At the PBEsol level, WHfO₅ (C2) (+3.6% biaxial strain in the (100) plane, other dimensions held) shows an energy relative to the unstrained cell of 27.13 meV/atom and a mean in-plane stress, positive in tension of 9.703 GPa.

According to PET-OMAD-S+D3(BJ) (machine-learned potential), ordered GaP₀.₄As₀.₄Sb₀.₂ (Cm) (+2% biaxial strain in the (001) plane) has an energy relative to the unstrained cell of 6.484 meV/atom and a mean in-plane stress, positive in tension of 2.319 GPa.

At the SevenNet-l3i5 (machine-learned potential) level, Rh₃W (P6₃/mmc) (-1% biaxial strain in the (0001) plane) shows an energy relative to the unstrained cell of 4.098 meV/atom and a mean in-plane stress, positive in tension of -4.632 GPa.

At the MACE-MPA-0 (machine-learned potential) level, a sheet of SnTiS₄ (+1.5% uniaxial strain along a shortest lattice vector) shows an energy relative to the unstrained cell of 1.862 meV/atom and a uniaxial stress, positive in tension of 1.060 N/m.